DFT results

Ni₄Nb₅P₄ [#2], Sb-on-P substitution, 1 in 8
functional: HSE06
D(E) averaged from about 0.4 eV below to about 0.4 eV above EF: 0.309 states/eV per atom

Rh5Cu [P4/mmm], (110) surface, 3.8 Å film
functional: LDA
remark: doubtful: it includes the strain energy of another functional's geometry
surface energy γ: 2.88 J m⁻²

half-Heusler BiPdY, neutral Bi vacancy, 24-atom cell
functional: optB88-vdW
theoretical E_gap (HOMO-LUMO): 0.000 eV

Ra₂AsI [#166]
functional: PET-MAD-S 1.6 (machine-learned potential)
compression modulus: 20 GPa

KGdTe2 [R-3m], (11-20) surface, 8.9 Å film
functional: HSE06
electron affinity χ: 2.86 eV

Zn₂CuTa [#99]
functional: LDA
theoretical band gap: 0.00 eV

Sn₃Ge₅SeTe₇ [#1], neutral interstitial Te, 32-atom cell, from the pure elements
functional: PBEsol
E_form: 2.53 eV

TiTaRuCo [Pmmm], W substituting for Ta, 1 in 8
functional: r2SCAN
D(E) averaged from about 0.4 eV below to about 0.4 eV above EF: 0.498 states/eV per atom
electron spin polarization in an energy window around EF: 42.85 %
total spin moment ms of the cell: 14.5 μB
largest atomic spin magnetic moment: 1.651 μB

CdI2-type VBr2 [P-3m1], sheet, 2 layers
functional: HSE06+D3
remark: not the ground state
mean nearest-neighbor separation: 2.646 angstrom
height difference Δz between the highest and lowest atoms: 9.267 angstrom
mean interlayer distance: 6.338 angstrom

NbTi₄CN₄ [#160]
functional: r²SCAN+SOC
D(E) averaged from about 0.4 eV below to about 0.4 eV above EF: 0.373 states/eV per atom

Ga₇P₃As₂Sb₂ [#8], neutral P vacancy (site 2 of 3), 42-atom cell
functional: PBEsol
remark: doubtful: it relaxed to a cell whose proportions differ from the given one's by over 8%
total spin moment ms of the cell: 0.348 μB
largest atomic spin magnetic moment: 0.030 μB

Ga₂Sr₃As₄ [#12], Cd-on-Ga substitution, 1 in 6
functional: r2SCAN
remark: doubtful
cell parameter a: 14.23 angstrom
per-atom volume change ΔV/V0: -2.118 %

Al₂Ag₃Sr [#191], La-on-Sr substitution, 25% La
functional: HSE06
D(E) averaged from about 0.4 eV below to about 0.4 eV above EF: 0.429 states/eV per atom

Pd₄Yb₃ [#148], neutral He interstitial, 28-atom cell, Pd-rich
functional: PBEsol
remark: doubtful
E_form: 1.99 eV

HgZnS2 [Pm], neutral S vacancy (site 2 of 6), 24-atom cell, from the pure elements
functional: r2SCAN
E_form: 1.41 eV

CoIr₃ [#44], (100) face, 4.0 Å film
functional: PBEsol
WF: 5.00 eV